Computed values

[PET-OMAD-S+D3(BJ) (machine-learned potential)] W3S4Se2 [Cm]: volume per atom = 17.2 Å³/atom